Simulation summary

Crystal, Space group, System, observed, Functional, Result
rhombohedral PtNi3Al4, R3, -, -, GGA-PBEsol, unit-cell edge length a 6.584 Å; unit cell dimension c 8.104 Å
ZrTiO4, Pmc21, -, -, GGA-PBEsol, unit-cell edge length a 3.853 Å; unit cell dimension b 9.356 Å; unit cell dimension c 6.126 Å
hexagonal hafnium(III) nitride (HfN), P-6m2, -, HfN (Fm-3m): density = 13.8 g/cm³, GGA-PBEsol, unit-cell edge length a 3.064 Å; unit cell dimension c 2.876 Å; calculated density 13.67 g/cm^3; average nearest-neighbor distance 2.280 Å; mean nearest-neighbour (NN) distance of hafnium for a coordination number of 6 2.280 Å
monoclinic Fe2Ni3, C2/m, -, -, GGA-PBEsol, unit-cell edge length a 8.198 Å; unit cell dimension b 2.472 Å; unit cell dimension c 6.069 Å; calculated density 8.917 g/cm^3; average nearest-neighbor distance 2.448 Å; conventional unit-cell parameter β 119.4 °
trigonal ordered Sn0.25Ge0.625Si0.125, P3m1, "P incorporated on the Sn sublattice (P_Sn) (next to 1 Ge and 3 Si), 1 in every 8 substituted", -, GGA-PBE, unit-cell edge length a 4.192 Å; unit cell dimension c 13.64 Å; average of the 4 shortest interatomic distances from the doping site 2.457 Å; per-atom volume change ΔV/V_0 -1.811 %
cubic zirconium(IV) carbide, -, -, a = 4.67 Å (face-centred cubic), GGA-PBEsol, unit-cell edge length a 4.668 Å
orthorhombic NbPt2Al3, Pmc21, "Ga incorporated on the Pt sublattice (Ga_Pt) (11-fold site), 1 in every 8 substituted", -, GGA-PBE, unit-cell edge length a 3.960 Å; unit cell dimension b 8.469 Å; unit cell dimension c 5.634 Å; average of the 11 shortest interatomic distances from the doping site 2.816 Å; per-atom volume change ΔV/V_0 0.280 %
WMo, Cmmm, -, -, GGA-PBEsol, unit-cell edge length a 3.138 Å; unit cell dimension b 4.437 Å; unit cell dimension c 4.448 Å; calculated density 15.00 g/cm^3; average nearest-neighbor distance 2.717 Å; minimum distance between any two atoms 2.717 Å